{"formula": "the reaction Ru(cymene)(chd)* → Ru(cyclo[CH2CHCHCHCHCH])(cymene)* + H* on Ru(0001) precovered with 5.0 H per nm²", "case": "1.59 nm² cell, chd: 1,3-cyclohexadiene, cymene: p-cymene", "xc": "optB88-vdW//rev-vdW-DF2", "remark": "the same calculation in rev-vdW-DF2 missed its lab check on clean surfaces' barriers; the search may have missed a lower arrangement of the layer", "ETS − EIS, with the adsorbed reactant as initial state [eV]": 0.76, "ΔETS relative to the clean surface (gas-phase reference for both) [eV]": 0.11}
{"formula": "reaction H2* → 2 H* on Mo(110) precovered with 2.3 PhEt per nm²", "case": "1.75 nm² cell, PhEt: ethylbenzene", "xc": "rev-vdW-DF2", "remark": "this method missed its lab check on clean surfaces' barriers; it may split as it lands", "ETS − EIS, with the adsorbed reactant as initial state [eV]": 0.08}